BEEF-vdW run on orthorhombic Ba2CuO3 (Immm, orthorhombic), Ru_Cu defect, 1/5 substitution finished: mean density of states in a window of roughly ±0.4 eV centred on EF = 0.171 states/eV per atom, spin polarization around the Fermi energy = -21.13 %, total spin magnetic moment of the cell = 2.935 μ_B, maximum local spin moment = 2.049 μ_B
r²SCAN run on (10-10) hexagonal CaZnSn surface (P63mc, hexagonal), t_film = 16.0 Å finished: mean density of states in a window of roughly ±0.2 eV centred on EF = 0.340 states/eV per atom